Simulation summary

Formula	Space group	System	Theory	Remark	Result
manganese gallate (MnGa₂O₄)	Fd3̄m, cubic	-	SevenNet-l3i5 (machine-learned potential)	-	atomic volume 11.3 Å³ per atom
Ge₇Si₄Sn₃	R3m, rhombohedral	-	CHGNet 0.3.0 (machine-learned potential)	doubtful: it relaxed to a cell whose proportions differ from the given one's by over 8%	atomic volume 25.0 Å³ per atom
GeO₈SiSn₂	Immm, orthorhombic	(001) plane strained biaxially by -2.25%, remaining dimensions unchanged	DFT (PBE)	-	conduction-band effective mass 0.27 m₀
Ru3Co2Ga5	R-3m	-	SevenNet-0 (machine-learned potential)	-	formation energy -0.33 eV atom⁻¹
ordered Si₀.₅Ge₀.₅	Pmma, orthorhombic	-	PET-OMAD-S (machine-learned potential)	-	atomic volume 21.2 Å³ per atom
Cl₆InKLiRb	F4̄3m, cubic	-	DFT (PBEsol)	doubtful	hole effective mass m_h* harmonically averaged over directions 1.302 m₀
ZrTiSiGe	Pm	-	DFT-LDA	-	atomic volume 16.1 Å³ per atom
Au2In3Sb	R3m	-	PET-OMat-S (machine-learned potential)	-	atomic volume 25.4 Å³ per atom
wurtzite magnesium oxide	-	-	r2SCAN meta-GGA	doubtful: it includes the strain energy of another functional's geometry	energy relative to the rock-salt phase 117.9 meV per atom
S₄SnTi	-	2D sheet, under an in-plane biaxial strain of +1.2%	DFT (PBE)	-	conduction band minimum below the vacuum level 6.34 eV
simple cubic antimony	-	-	PBE+D3(BJ)	-	average v_F 16.17 10⁵ m/s
Ca₂O₆SnZr	P4/mmm, tetragonal	-	GW (G0W0 from PBE)	-	calculated lowest direct bandgap 4.391 eV
Li2GeS3	Cc	+1.12% shear strain between [001] and [010]	PBE+D3(BJ)	doubtful	conduction-band effective mass 0.63 m₀
AlPt₂	P3̄m1, trigonal	constrained to the Ni₂Al lattice	r2SCAN meta-GGA	doubtful: a control may not isolate what it is meant to, or may not be quite as described	N(E) within ~0.2 eV of E_F 0.299 states/eV per atom
ordered Hf₀.₂₅Ti₀.₇₅N	Pm3̄m, cubic	-	DFT-LDA	-	atomic volume 9.8 Å³ per atom
ReMoO6	-	sheet	MS2	doubtful	workfunction 6.66 eV
CuNa2SbI6	P4/m	-	r2SCAN meta-GGA	doubtful: it includes the strain energy of another functional's geometry	formation energy -0.76 eV atom⁻¹
GeMnRh₂	Fm3̄m, cubic	constrained to the MnCo₂Ge lattice	DFT (PBE)	-	N(E) within ~0.2 eV of E_F 0.516 states/eV per atom; average v_F 3.711 10⁵ m/s; degree of spin polarisation around E_F -12.59 %; largest local spin magnetic moment μ_spin 3.387 μ_B
RuTe2	Pa-3	+3% biaxial strain in the (001) plane, other dimensions held	PET-OMat-S (machine-learned potential)	-	min. optical phonon freq. at Γ (imag. as negative) 86.23 cm⁻¹
B₄InP₅	Cm, monoclinic	-	PET-OMAD-S (machine-learned potential)	-	min. optical phonon freq. at Γ (imag. as negative) 80.28 cm⁻¹
Ba₂FeO₅V	Cc, monoclinic	-	PBE+U	-	formation energy -2.59 eV atom⁻¹
BaS₂Zr	R3̄m, rhombohedral	uniaxial strain ε = +2.25% along [11̄00]	DFT (PBE)	-	mean transverse normal strain -0.732 %
N₂TiW	R3̄m, rhombohedral	at 1.5 gigapascals	DFT (PBEsol)	-	N(E) within ~0.2 eV of E_F 0.513 states/eV per atom; average v_F 6.150 10⁵ m/s
Mo2S3Te	P3m1	+1.5% uniaxial strain along [0001]	DFT-LDA	-	calculated lowest direct bandgap 1.038 eV
HfN₂W	P6̄m2, hexagonal	-	r2SCAN meta-GGA	-	N(E) within ~0.2 eV of E_F 0.211 states/eV per atom; average v_F 2.865 10⁵ m/s
Cr3MnSi4	R3	+1.6% biaxial strain in the (0001) plane, other dimensions held	LAK	-	N(E) within ~0.2 eV of E_F 0.489 states/eV per atom; degree of spin polarisation around E_F 9.58 %
AgAl₂CuNi₂	Amm2, orthorhombic	(001) plane strained biaxially by +3.6%, remaining dimensions unchanged	EAM (force field)	doubtful: it relaxed to a cell whose proportions differ from the given one's by over 8%	strain energy 26.62 meV per atom; half-trace of the in-plane stress tensor (compression negative) 6.615 GPa
AsLiMn	P4/nmm, tetragonal	(001) biaxial strain, ε = +0.5%	DFT (PBEsol)	-	net magnetization 0.00 Bohr magnetons per atom
tantalum pentoxide (Ta₂O₅)	Pmmn, orthorhombic	(100) plane strained biaxially by +1.5%, remaining dimensions unchanged	SevenNet-0+D3(BJ) (machine-learned potential)	doubtful	strain energy 8.494 meV per atom; half-trace of the in-plane stress tensor (compression negative) 5.984 GPa
PbSi₅	P2/m, monoclinic	-	DFT (PBE)	-	atomic volume 23.1 Å³ per atom
Co₄NbTi	F4̄3m, cubic	-	DFT-LDA	doubtful: it includes the strain energy of another functional's geometry	formation energy -0.33 eV atom⁻¹
GaIn₂Sb₃	Imm2, orthorhombic	uniaxial strain ε = +2.4% along [100]	DFT (PBEsol)	doubtful	strain energy 3.124 meV per atom